First-principles data

We ran rev-vdW-DF2 on monoclinic Sb5As3Se12 (Pm) and found that its mean electron effective mass is 0.32 m_e.
We ran DFT (PBEsol) on Ga4Al2PSb2As3 (P1) and found that its mean electron effective mass is 0.07 m_e.
When triclinic B5P2AsBi2 (P1) is calculated with HSE06 hybrid DFT, the mean electron effective mass is 0.26 m_e.
We ran r²SCAN+SOC on orthorhombic Ca2SnSe4 (Pbam) and found that its mean electron effective mass is 0.31 m_e.
We ran DFT-LDA on a 2D slab of rhombohedral TiSnPtS6 (R3) (3-layer) and found that its mean electron effective mass is 0.91 m_e.
When IrPS3Se (C2/m) is calculated with TASK, the mean electron effective mass is 0.89 m_e.
We ran r2SCAN meta-GGA on Si2AsNO (P21) and found that its mean electron effective mass is 0.63 m_e.
We ran r2SCAN meta-GGA on Ag3PTe2S2 (Pc) and found that its mean electron effective mass is 0.23 m_e.